Calculated properties

harmonic transition-state theory on RPBE//rev-vdW-DF2 run on dissociation step *CH3NH → *CH3 + *NH on the (110) facet of IrAl terminated by both Al and Ir (remark: a lower path, on which other bonds change too, may exist) finished: log10 of the forward rate constant in s⁻¹ at 200 °C = -7.6, log10 of the forward rate constant in s⁻¹ at 300 °C = -3.8, log10 of the forward rate constant in s⁻¹ at 400 °C = -1.1, log10 of the site-normalized backward rate constant in s⁻¹ at unit coverages, 300 °C = -5.7
HSE06 run on O vacancy with added F near the interface of Al2O3 on As-terminated In0.5Ga0.5As(001), 1.0 Å into the amorphous Al2O3 from interface 1, the upper As-terminated (001) face of In0.5Ga0.5As against Al2O3 (remark: one site in one model; includes a wider rearrangement of the stack; not checked against measurements) finished: binding energy (positive if bound) relative to interstitial F 4.9 Å into the amorphous Al2O3 (Fermi level at the VBM of In0.5Ga0.5As) = 0.94 eV, binding energy (positive if bound) relative to interstitial F 4.9 Å into the amorphous Al2O3 (Fermi level at mid-gap of In0.5Ga0.5As) = 0.42 eV, binding energy (positive if bound) relative to interstitial F 4.9 Å into the amorphous Al2O3 (Fermi level at the CBM of In0.5Ga0.5As) = -0.10 eV